Calculated properties

Crystal  Symmetry  Case  Method  Remark  Result
AlClF adsorbed on the Al-terminated (110) surface of γ-TiAl  -  -  optB88-vdW//rev-vdW-DF2  the same calculation in rev-vdW-DF2 missed its lab check  energy of formation from Al(s), HCl(g), HF(g) and H₂(g) -4.00 eV
cadmium telluride  F4̄3m  cleavage fracture on (111) planes, cleaved between atomic layers 2.84 Å apart, one surface Cd-terminated and the other Te-terminated  r2SCAN  may depend on the slab's thickness; on a k-mesh that may miss the band edges  calculated band gap at large rigid separation 0.00 eV